rock salt GaN with Li on 8.33% of the cation sites and P on 8.33% of the cation sites, stress-free, one quasi-random Ga40Li4P4N48 cell / DFT-PBEsol (remark: not checked against measurements) / lattice parameter a: 4.244 Å
layered hexagonal (held flat) AlN with Y on 8.33% of the cation sites, clamped to the wurtzite phase's (0001) plane at 0% biaxial strain, one quasi-random Al44Y4N48 cell / DFT-r2SCAN (remark: the same calculation in HSE06 missed its lab check) / theoretical band-gap energy (counting any defect levels): 3.17 eV